Q: What does r2SCAN meta-GGA give for orthorhombic MnCo2NiPt4 (space group Fmm2)?
A: The formation energy per atom is -0.3 eV/atom.

Task: estimate the HSE06 hybrid DFT result for orthorhombic Cu4ZnCdPb2Te8 (space group Amm2) (remark: doubtful: it includes the strain energy of another functional's geometry).
Answer: formation energy per atom -0.3 eV/atom

Task: estimate the MACE-MPA-0 (machine-learned potential) result for monoclinic HfTi7Ta4Fe4 (space group C2/m).
Answer: formation energy per atom -0.1 eV/atom

Task: estimate the DFT (PBEsol) result for monoclinic Mg4Pd5Au4 (space group C2/m).
Answer: formation energy per atom -0.5 eV/atom

Q: What does r2SCAN meta-GGA give for monoclinic Au2CuSn4 (space group C2/m)?
A: The formation energy per atom is -0.1 eV/atom.

Task: estimate the DFT-LDA result for tetragonal LaRhGa4Si2 (space group P4/mmm).
Answer: formation energy per atom -0.5 eV/atom

Q: What does HSE06 hybrid DFT give for monoclinic Fe2Pd3Ni (space group C2/m) (remark: doubtful: it includes the strain energy of another functional's geometry)?
A: The formation energy per atom is -0.3 eV/atom.

Q: What does DFT-LDA give for RbKAu2 (space group Amm2) (remark: doubtful: it includes the strain energy of another functional's geometry)?
A: The formation energy per atom is -0.2 eV/atom.